Crystal; Space group; Method; Result; measured
orthorhombic Cu2CrF6; Pnnm; r2SCAN+U; "field gradient Vzz (Cu) -11.0 ×10²¹ V/m²; field gradient's asymmetry (Cu) 0.07; quadrupole coupling size (Cu) 58.3 MHz; highest NQR line (Cu) 29.1 MHz; field gradient Vzz (Cr) 1.60 ×10²¹ V/m²; field gradient's asymmetry (Cr) 0.23"; -
orthorhombic La2Ag2Sn3; Cmcm; DFT-r2SCAN; "permittivity at 633 nm (ε1) 3.5; permittivity at 633 nm (ε2) 23"; -
CsZn2UCl8; R-3; r2SCAN+U; "sizes of spin moments (with spin-orbit coupling, U) 2.62 μB; net spin moment (with spin-orbit coupling) 2.90 μB per formula unit"; -
monoclinic Ba7Ir6O19; C2/m; DFT-r2SCAN; net magnetic moment 0.0 μB per atom; -
monoclinic SbF3; C2/m; r2SCAN+rVV10; formation energy -2.5 eV per atom; SbF3 (orthorhombic, Ama2): formation enthalpy = -915.5 kJ/mol (298 K)
orthorhombic Rh3Pt3Sn2; Pmmm; DFT-r2SCAN; "unscreened plasma energy of free electrons 3.67 eV; least unscreened plasma energy over polarisations 3.47 eV; lowest plasmon 19.94 eV; plasmonic quality −ε1/ε2 at 633 nm 0.04; sunlight absorbed by an opaque piece 39 %; daylight through a 10 nm film 13 %"; -
WFeCo; Imma; DFT-r2SCAN; "nearest neighbours (Fe–Co) 2.36 Å; nearest neighbours (Fe–Fe) 2.36 Å; nearest neighbours (W–Fe) 2.75 Å"; -
monoclinic La6As2TeSe3; C2/m; r2SCAN+rVV10; "shear modulus 38.5 GPa; Young's modulus 97.9 GPa; Poisson ratio 0.27; density 6.33 g/cm³; hydrostatic bulk modulus 70.8 GPa; universal anisotropy index 1.9"; -
orthorhombic Bi3AlSe6; Cmc21; r2SCAN+rVV10; volume 28 Å³ per atom; -
Mg2Ag2Sn; P4/mbm; DFT-r2SCAN; "colour CIELAB (L*) 92; colour CIELAB (a*) 1; colour CIELAB (b*) 2; colour CIELAB (C*) 2"; -
C16H20FeN14S2; P-1; r2SCAN+rVV10 shifted to the HSE06 gap; "refractive index at 589 nm (at 30° from b) 1.71; refractive index at 589 nm (at 41° from a) 1.75; refractive index at 589 nm (at 23° from c) 1.99"; -
orthorhombic LaMg2Ga4; Immm; DFT-r2SCAN; "unscreened plasma energy of free electrons 4.06 eV; least unscreened plasma energy over polarisations 2.45 eV; lowest plasmon 13.39 eV; sunlight absorbed by an opaque piece 45 %; daylight through a 10 nm film 20 %; width of hyperbolic range 0.00 eV"; -
C3H6N7NaO2; C2/c; r2SCAN+rVV10; formation energy -0.3 eV per atom; -
Sc2FeCo5B2; P4/mbm; DFT-r2SCAN; "resistivity times mean free path along worst axis 45.1 ×10⁻¹⁶ Ω m²; spin polarisation of current 66 %"; -
hexagonal La3Si5; P-62c; DFT-r2SCAN; "colour CIELAB (L*) 76; colour CIELAB (a*) 1; colour CIELAB (b*) 0.00; colour CIELAB (C*) 1"; -
tetragonal RbFeOsP2; I-4m2; DFT-r2SCAN; resistivity times mean free path along worst axis 365 ×10⁻¹⁶ Ω m²; -
monoclinic Ag7PbF12; Cm; DFT-r2SCAN; "electrons per atom (filled shells, F 2p) 5.7; band centre from the Fermi level (filled shells, F 2p) -4.08 eV"; -
HgAlTe2; I4/mcm; r2SCAN+rVV10; formation energy -0.3 eV per atom; -
monoclinic Rb2IF7; C2/c; DFT-r2SCAN; volume 17 Å³ per atom; -
C12H4O2S5; P-1; r2SCAN+rVV10; mean electron effective mass 2.80 electron masses; -
orthorhombic WNi3Pd2; Cmmm; DFT-r2SCAN; "mean Bader charge (W) 0.98 e; mean Bader charge (Ni) -0.04 e; mean Bader charge (Pd) -0.43 e"; -
orthorhombic Fe2B7; Pbam; DFT-r2SCAN; "shear modulus 215 GPa; Young's modulus 508 GPa; Poisson ratio 0.18; density 4.83 g/cm³; hydrostatic bulk modulus 262 GPa; universal anisotropy index 0.18"; -
Sc5Ge2Sb2; Cmce; DFT-r2SCAN; "shear modulus 45.4 GPa; Young's modulus 114 GPa; Poisson ratio 0.25; density 5.15 g/cm³; hydrostatic bulk modulus 76.9 GPa; universal anisotropy index 0.36"; -
hexagonal ScZnAl; P63/mmc; DFT-r2SCAN; "unscreened plasma energy of free electrons 5.15 eV; least unscreened plasma energy over polarisations 4.81 eV; lowest plasmon 14.50 eV; plasmonic quality −ε1/ε2 at 633 nm 0.07; sunlight absorbed by an opaque piece 45 %; daylight through a 10 nm film 35 %"; -